## F adsorbed on clean W(110), coverage 3.5 nm⁻², removal of one surface atom as W(g), surface area of 0.85 nm² per cell
RPBE//r²SCAN+rVV10 results
remark: not checked against measurements; an upper bound
removal energy (at the easiest site found, with any ligands taken from the surface): 8.24 eV

## NiO(100) from a bare start, with 5.8 O per nm² substituted, each by 2 Cl, removal of one surface atom as NiCl2(g), surface area of 1.38 nm² per cell
RPBE//r²SCAN+rVV10 results
remark: not checked against measurements; a rebuilt layer, which a real surface needn't reach; an upper bound
removal energy (at the easiest site found, with any ligands taken from the surface): 0.68 eV

## hydroxylated α-Al2O3(0001), with 15.3 bridging OH per nm², after adsorbing 5.8 HCl per nm², removal of one surface atom as AlCl3(g), 1.37 nm² cell
r²SCAN+rVV10 results
remark: not checked against measurements; an upper bound
removal energy (at the easiest site found, with any ligands taken from the surface): 3.80 eV

## F adsorbed on clean diamond C(100)-2×1 with unbuckled dimers, 11.9 atoms/nm², removal of one surface atom as CF(g), surface area of 1.01 nm² per cell
rev-vdW-DF2//r²SCAN+rVV10 results
remark: not checked against measurements; an upper bound; r2SCAN+rVV10's magnetism here may be an artefact
removal energy (at the easiest site found, with any ligands taken from the surface): 8.51 eV

## H-covered Si(111) at 3.9 H atoms/nm², starting from the clean (2×2) reconstruction with adatoms and rest atoms, removal of one surface atom as SiH2(g), surface area of 1.53 nm² per cell
HSE06//r²SCAN+rVV10 results
remark: not checked against measurements; an upper bound
removal energy (at the easiest site found, with any ligands taken from the surface): 4.90 eV

## rearranged fluorinated β-Ga2O3(010) (terminal F and μ-F) + 4.4 adsorbed HF/nm², removal of one surface atom as GaF3(g), surface area of 1.37 nm² per cell
rev-vdW-DF2//r²SCAN+rVV10 results
remark: not checked against measurements; a rebuilt layer, which a real surface needn't reach; an upper bound
removal energy (at the easiest site found, with any ligands taken from the surface): 2.35 eV

## 4H-SiC(0001), with one H on each top Si atom, after adsorbing 8.1 H per nm², removal of one surface atom as CH4(g), surface area of 0.98 nm² per cell
rev-vdW-DF2//r²SCAN+rVV10 results
remark: not checked against measurements; a rebuilt layer, which a real surface needn't reach; an upper bound; on the hexagonally stacked one of this polytype's two terraces
removal energy (at the easiest site found, with any ligands taken from the surface): 3.07 eV

## structurally rearranged, initially clean (001) face of monoclinic HfO2 with 5.7 oxygen atoms per square nanometer each replaced by 2 Br, removal of one surface atom as HfBr4(g), surface area of 1.05 nm² per cell
rev-vdW-DF2//r²SCAN+rVV10 results
remark: not checked against measurements; a rebuilt layer, which a real surface needn't reach; an upper bound
removal energy (at the easiest site found, with any ligands taken from the surface): 2.18 eV